Calculated properties

compound & space group & case & method & result \\
\hline
Zr-Mn-Rh compound Zr$_4$MnRh$_3$ & P4/mmm & Hf$_{Zr}$ center (8-fold site), substituted fraction x = 1/16 & r2SCAN+SOC & electronic density of states near the Fermi level (within about 0.4 eV) 0.686 states/eV per atom \\
TiNb$_3$C$_2$P$_2$ & P3m1 & (11$\bar{2}$0) surface, film thickness 4.9 Å & r2SCAN & electronic density of states near the Fermi level (within about 0.2 eV) 0.458 states/eV per atom \\
Mg-Rh-Pd-Ga compound Mg$_3$RhPd$_2$Ga$_3$ & P$\bar{6}$2m & Cu$_{Mg}$ center, substituted fraction x = 1/9 & r2SCAN & unit-cell parameter a 7.258 Å; c 3.104 Å; average nearest-neighbor distance at the 13-coordinate dopant site 2.837 Å; volumetric strain based on volume per atom -1.555 % \\
Nb-V compound Nb$_5$V & C2/m & (010) surface, film thickness 13.6 Å & HSE12s & vacuum work function 4.65 eV \\